c-Si, substitutional Pd dopant paired with interstitial H, charge state +1 by r²SCAN (remark: such values missed their lab check; one k-point can split like atoms by about 0.3 eV; the frozen core may make Si's shifts 10 to 20% too large) => initial-state Si 2p binding-energy shift from the perfect crystal (mean over 2 atoms 3.9 Å from the defect's centre) 0.33 eV, initial-state Si 2p binding-energy shift from the perfect crystal (mean over 2 atoms 4.3 Å from the defect's centre) 0.30 eV